DFT results

* GdInO3 in P3m1, 1 + 1 superlattice: SevenNet-l3i5 (machine-learned potential) highest Γ-point phonon frequency of the simulation cell 487.1 cm-1